Computed values

Compound & Space group & Method & Result \\
\hline
Bi3EuCaLi5 & I4mm & r2SCAN+rVV10 & theoretical density 6.03 g/cm³; E_hull (compound itself excluded from the hull) 15 meV atom⁻¹; E_coh per atom 2.85 eV per atom \\
PtSrSb & P-6m2 & r²SCAN & theoretical density 8.29 g/cm³; E_coh per atom 4.42 eV per atom; electronic DOS g(EF) 0.46 per eV per atom \\